{"compound": "CuIn₅", "space_group": "I4/mcm", "system": "(100)-oriented surface, 7.0 Å thick film", "method": "DFT-HSE06", "density of states within about 0.2 eV of the Fermi level [states/eV per atom]": 0.458}
{"compound": "AgNCO", "space_group": "R-3", "system": "Cd substituting for Ag, 8.33% Cd", "method": "TASK", "net spin moment of the cell [μB]": 0.995, "largest spin moment on one atom [μB]": 0.307}
{"compound": "SrY₄Se₅", "space_group": "C2/m", "method": "BEEF-vdW", "density of states within about 0.2 eV of the Fermi level [states/eV per atom]": 0.423}
{"compound": "RhNi3", "space_group": "Pmmn", "system": "(100) surface, 8.2 Å film", "method": "DFT-HSE06", "remark": "doubtful: the run may have ended in a false, metastable or unconverged electronic or spin state", "magnetic moment [μB per atom]": 1.0}